We ran LAK + Boltzmann transport with a constant mean free path on Zr5CdPb3 (P63/mcm) (r2SCAN structure) (remark: the same calculation in r2SCAN missed its lab check; so anisotropic that a polycrystal's value can lie far from the mean) and found that its ordinary low-field Hall coefficient RH for B ∥ a at 295 K (negative for electrons) is -5.34 ×10⁻¹⁰ m³/C, its ordinary weak-field Hall coefficient at 295 K with the field along the c axis (negative for electron-like carriers) is 15.1 ×10⁻¹⁰ m³/C and its direction-averaged initial slope dρ_H/dB of the ordinary Hall resistivity at 295 K (negative if electron-like) is 1.49 ×10⁻¹⁰ m³/C.

When the gas-phase dissociation SiMe2(nPr)⁻ → SiMe2 + nPr⁻ is calculated with ωB97M-V//ωB97X-D3(BJ) (remark: not checked against measurements), the dissociation energy at 0 K is 3.49 eV.

We ran harmonic transition-state theory on RPBE//rev-vdW-DF2 on CF2O* → CFO* + F* on Rh(211) and found that its log₁₀ of the forward rate constant kf (s⁻¹) at 200 °C is 11.6, its log₁₀ of the forward rate constant kf (s⁻¹) at 300 °C is 11.9, its log₁₀ of the forward rate constant kf (s⁻¹) at 400 °C is 12.1, its common logarithm of the rate constant of the back reaction in s⁻¹ per site, at 300 °C and unit coverages is 0.2 and its log10 of the reactive sticking coefficient at 300 °C is -5.3.

We ran RPBE on tantalum at the Σ13 (510)[001] symmetric tilt boundary of body-centered cubic Mo (area per solute atom of 0.76 nm²) (remark: only its sign in r2SCAN was checked against measurements) and found that its Δ(2γ_int) per solute atom in the Rice-Wang model, solute at its most stable site on either fracture surface (negative = embrittling) is 0.41 eV.

When a Ga atom (bonded to 4 O; 3.50 Å from the defect) at an O vacancy holding one H (charge -1; as H on metal; the missing O was bonded to 1 In, 2 Ga and 1 Zn; nearest metals Ga at 1.8 Å, Ga at 2.1 Å, In at 2.3 Å, Zn at 2.4 Å and In at 3.7 Å) in InGaZnO4 in the amorphous phase is calculated with LAK on r2SCAN geometries (remark: such values missed their lab check; a learned potential made the glass; metals trap two of the electrons, and in HSE06 such forms are almost never as stable as charge +1; the sign means little, as η is near 1), the ⁷¹Ga quadrupolar coupling constant C_Q is 13.1 MHz.

When an intact O2 molecule in the interstitial space of amorphous In–Ga–Zn oxide (In/Ga/Zn = 2/1/2) (void-adjacent site whose q = 0 configuration is triplet O2 bound end-on to Zn, O–Zn = 2.32 Å, distal O not metal-bound) is calculated with HSE06 (relaxed in HSE06) (remark: a learned potential made the glass; not checked against measurements, and a related check on crystals missed; one site in one model; includes a lasting rearrangement of the glass), the effective correlation energy U is 0.11 eV.

When La-substituted wurtzite GaN (16.7% cation-site substitution) ((0001) film, biaxial strain ε = 0%, one Ga40La8N48 quasirandom cell, no domain walls) is calculated with r²SCAN (remark: not checked against measurements), the elastic stiffness constant C11 is 260 GPa, the elastic stiffness constant C12 is 123 GPa, the elastic stiffness constant C13 is 100 GPa, the elastic stiffness constant C33 is 285 GPa and the elastic stiffness constant C44 is 67 GPa.

We ran r2SCAN+rVV10 on Pd4 cluster adsorbed on the bare theta-TaN(0001) surface with Ta termination (putative global minimum, unreacted with the surface) (remark: this method missed its lab check; a larger cell may hold a lower, longer shape; the program warned about an electronic state; the slab's magnetism may be an artefact; this method wrongly makes the bulk metal magnetic) and found that its excess energy per atom relative to the bulk metal is -1.01 eV.